Calculated properties

With hybrid DFT (HSE06), we obtain for nitrogen trifluoride (space group P6₃mc) a calculated electronic band gap of 9.17 eV. Calculations on the tungsten boride W₃B₄ (space group Immm) with DFT (r2SCAN) yield a heat of formation of -0.25 eV per atom. With phonons alone in r²SCAN, at 300 K, we obtain for Sc5B4N3 (space group P-3m1) (spin-orbit: if heavy) a r2SCAN electron-phonon resistivity at 300 K, SOC-corrected where applicable of 20.85 uOhm cm and an electron mean free path λ at 300 K (r2SCAN, with any SOC correction) of 13.0 nm. Calculations on CdInPS (space group Pmn2₁) (temperature: 300) with Boltzmann equation in the hybrid HSE06 yield a κ_l,avg (HSE06, T = 300 K) of 17.3 W m⁻¹ K⁻¹, a κ_L along the lowest-κ direction at 300 K (HSE06, BTE) of 15.00 W m⁻¹ K⁻¹, a max/min LTC anisotropy at 300 K (DFT-HSE06 + BTE) of 1.27, an average fractional linewidth Γ/ω at T = 300 K from the HSE06 phonon BTE of 0.59 % and a relative coherence contribution to the lattice thermal conductivity at 300 K (BTE, HSE06) of 0.22 %. With r²SCAN+U, we obtain for the (1 1 1) face of FeSn₂SbO₈ (space group P2) (remark: may be polar) an E_surf of 1.48 J m⁻². With DFT (r2SCAN), we obtain for KZrBi (space group P4/nmm) an average volume per atom of 33.3 Å^3/atom. With hybrid DFT (HSE06), we obtain for Cd2OSe (space group I-42d) a calculated electronic band gap of 0.84 eV. Calculations on TiMo4N3 (space group Cmcm) with DFT (r2SCAN) yield a pressure coefficient dν/dP of the highest optical mode at Γ of 3.58 cm⁻¹ per GPa, a mode Grüneisen parameter of the highest-frequency zone-center phonon of 1.68, a Raman pressure coefficient ∂ω/∂p (highest-frequency Raman line) of 3.58 cm⁻¹ per GPa, a hydrostatic bulk modulus of 303 GPa and a maximum zone-center phonon frequency without the nonanalytic correction of 645 cm^-1. Calculations on intermetallic CsSnBi (space group Cmc2₁) with DFT (r2SCAN) yield a G-modulus of 5 GPa and an E of 14 GPa. With DFT (r2SCAN), we obtain for LaP3N6 (space group Pbca) an average volume per atom of 13.3 Å^3/atom. With r²SCANh, we obtain for the strontium tin sulfide SrSn₃S₄ (space group R3) an average volume per atom of 27.5 Å^3/atom. With r²SCAN+rVV10, we obtain for zinc blende magnesium sulfide (temperature: 300, grain: 20) a largest eigenvalue of κ_lat (r2SCAN, phonon BTE, T = 300 K) of 42.03 W m⁻¹ K⁻¹, an average lattice thermal conductivity κ_L at 300 K without isotope scattering (Boltzmann transport equation, r2SCAN) of 44.42 W m⁻¹ K⁻¹, a four-phonon scattering rate of heat-carrying phonons normalized to their total rate at 300 K (Boltzmann equation, r2SCAN functional) of 11.8 %, a κ-weighted median phonon MFP (r2SCAN, BTE, 300 K) of 62.1 nm, a lattice thermal conductivity κ_a at 300 K from r2SCAN BTE calculations of 42.03 W m⁻¹ K⁻¹ and a component of the lattice thermal conductivity tensor along b at 300 K (DFT-r2SCAN, BTE) of 42.03 W m⁻¹ K⁻¹. Calculations on the cesium cadmium telluride Cs₂Cd₃Te₄ (space group Pnma) with r²SCAN+rVV10 yield a bulk elastic modulus of 20 GPa. With r²SCAN, for the best-conducting or the mean polarisation, we obtain for BaAg₆Mg₂Ge₄O₁₂ (space group C2/m) a photon energy at which the interband ε_2 reaches 1 for the best-conducting or the mean polarization of 3.62 eV and an energy ħω_pl of the lowest plasma resonance (highest-conductivity or mean polarisation) of 2.06 eV. With Boltzmann equation in PET-MAD, on a structure that the potential relaxed and DFT didn't, we obtain for LuBiSc₂Mo₂O₁₂ (space group P2/c) (temperature: 300) a relative coherence contribution to the lattice thermal conductivity at 300 K (BTE, machine-learned potential) of 45.81 %, a four-phonon scattering fraction for heat-carrying phonons at 300 K (BTE, MLIP) of 6.2 %, a phonon mean-free-path at a normalised accumulated thermal conductivity of 0.5 at 300 K (Peierls–Boltzmann equation, ML interatomic potential) of 2.8 nm, a κ_L along a at 300 K (MLIP, BTE) of 1.58 W m⁻¹ K⁻¹, a lattice thermal conductivity along the b axis at 300 K from the Boltzmann transport equation with a machine-learning potential of 1.25 W m⁻¹ K⁻¹ and a c-axis κ_lat at 300 K from Boltzmann transport with a machine-learned force field of 1.74 W m⁻¹ K⁻¹. With MPB, on r²SCAN+rVV10 with the gap of HSE06, we obtain for the platinum tin sulfide PtSnS (space group Pca2₁) a minimum waveguide pitch (two guides, λ = 1550 nm) of 793 nm.